DFT results

RhAl in Pm-3m, Br interstitial, most stable position, Br coordination: 2 Al + 4 Rh, Br source: Br2(g); PBEsol on rescaled r²SCAN geometries (remark: not checked against measurements; the small cell strains the interstitial, raising its energy); solution energy without ZPE correction: 8.74 eV; solution energy including r2SCAN zero-point energy: 8.78 eV
extra Ni atom in low-density amorphous SiO2, q = +1, midgap Fermi level, mean over the most stable site in each supercell; r2SCAN (remark: not checked against measurements; the glass is a bond-switching model); dissolution energy relative to bulk Ni: 2.50 eV; solution energy (atomic Ni reference): -2.09 eV
an extra Au atom in amorphous Pd80Si20, relaxed from the largest voids, mean over sites; r2SCAN (remark: not checked against measurements; a learned potential made the glass); dissolution energy relative to bulk Au: 0.78 eV
Fe in Im-3m, vacancy-trapped boron, FM, B with 14 Fe neighbors, vacancy formation energy included, B chemical potential from B2H6/H2; RPBE (remark: not checked against measurements); solution energy without ZPE correction: 0.78 eV; zero-point-corrected energy of solution ΔE_sol: 0.39 eV
Ir in Fm-3m, K on Ir's site; RPBE on r²SCAN geometries (remark: not checked against measurements); dissolution energy of K, referenced to bulk K: 5.29 eV
NbAl3 in I4/mmm, Si incorporated on the Al sublattice, lowest-energy inequivalent site, rich limits bounded by the elemental phases or spontaneous vacancy formation, competing compounds not considered; RPBE on r²SCAN geometries (remark: not checked against measurements); solution energy of Si under Nb-rich conditions, relative to bulk Si: -0.31 eV; solution energy of Si under Al-rich conditions, relative to bulk Si: 0.25 eV
Zr_i in a-SiCN:H ([H] = 39 at.%), charge state q = 0, lowest-energy site per supercell, averaged over supercells; DD-PBE0 on r²SCAN geometries (remark: not checked against measurements; the glass is a bond-switching model); solution energy (atomic Zr reference): -5.39 eV
IrSi in Pnma, Mn incorporated on the Si sublattice, element-rich limits at μi = μi(pure element) or where a vacancy formation energy reaches zero, other compounds neglected; optB86b-vdW on r²SCAN geometries (remark: not checked against measurements); solution energy of Mn under Ir-rich conditions, relative to bulk Mn: 0.95 eV; solution energy of Mn under Si-rich conditions, relative to bulk Mn: 2.24 eV
TiB2 in P6/mmm, Be incorporated on the Ti sublattice; optB86b-vdW on r²SCAN geometries (remark: not checked against measurements; may not be converged with the cell's size); solution energy of Be relative to bulk Be and bulk Ti: 4.28 eV
TiSi2 in Cmcm, Hf on Si's site, the lowest of the inequivalent sites; PBEsol on r²SCAN geometries (remark: not checked against measurements); solution energy of Hf relative to bulk Hf and bulk Si: 1.18 eV
Ru2Al3 in I4/mmm, Au on Al's site, the lowest of the inequivalent sites, rich limits set by the pure elements or spontaneous vacancies, ignoring other compounds; PBEsol on r²SCAN geometries (remark: not checked against measurements); solution energy of Au under Ru-rich conditions, relative to bulk Au: 0.89 eV; solution energy of Au under Al-rich conditions, relative to bulk Au: 2.01 eV
Nb2N in P-31m, Ti interstitial; r2SCAN (remark: not checked against measurements); dissolution energy of Ti, referenced to bulk Ti: 5.89 eV
MoP in P-6m2, Bi incorporated on the Mo sublattice, element-rich limits at μi = μi(pure element) or where a vacancy formation energy reaches zero, other compounds neglected; RPBE on r²SCAN geometries (remark: not checked against measurements); solution energy of Bi under Mo-rich conditions, relative to bulk Bi: 5.76 eV; solution energy of Bi under P-rich conditions, relative to bulk Bi: 4.50 eV
Ge interstitial in a-Si2N2O, q = +2, midgap Fermi level, mean over the most stable site in each supercell; HSE06 on r²SCAN geometries (remark: not checked against measurements; a learned potential made the glass; the guest binds to a flaw of the glass in some cells); solution energy (atomic Ge reference): -0.73 eV
Mo2C in Pbcn, Re interstitial; r2SCAN (remark: not checked against measurements; it pushes an atom of Mo off its site); dissolution energy of Re, referenced to bulk Re: 6.11 eV
an extra Au atom in amorphous SiO2, charge -1, Fermi level at mid-gap, mean over cells' lowest sites; PBEsol on r²SCAN geometries (remark: not checked against measurements; a learned potential made the glass); dissolution energy relative to bulk Au: 3.92 eV; solution energy (atomic Au reference): 0.19 eV